Computed values

Calculations on HfTaB2 (space group P4/mmm) (on the lattice of HfTaC2) with r2SCAN meta-GGA yield a mean nearest-neighbor separation of 2.267 Å and an average distance from the B site to its 6 nearest neighbors of 2.271 Å. With DFT (PBE), we obtain for GaAlBi2 (space group P3m1) (on the lattice of GaAlSb2) a mean nearest-neighbor separation of 2.692 Å and an average distance from the Bi site to its 4 nearest neighbors of 2.695 Å.